Simulation summary

r²SCAN run on Hf4GaBi (space group I422) finished: V/N = 21 Å3/atom
r²SCAN run on NaCuPtO4 (space group Imma) finished: V/N = 12 Å3/atom